First-principles data

Within HSE06 hybrid DFT, substitutional Ag on the Cu site (Ag$_{\mathrm{Cu}}$) (site 1 of 4) in Cu$_8$YMg$_3$ (space group Cm, no. 8) (1/24 substitution) (remark: doubtful: it includes the strain energy of another functional's geometry) is found to have a substitution energy of 0.13 eV.